Calculated properties

We ran r²SCAN+D3(BJ) on a 2D sheet of ordered Hf0.5Ti0.5S0.5Se1.5 in C2/m, No. 12 (1 layer) and found that its mean distance to the nearest neighbour is 2.523 Å, its height between the outermost atoms is 3.160 Å, its lattice constant a is 3.628 Å and its lattice constant b is 6.274 Å.
We ran DFT-r2SCAN on the (110) face of RbCdGeAs2 in P-1, No. 2 (12.5 Å film) and found that its surface energy is 0.31 J/m2.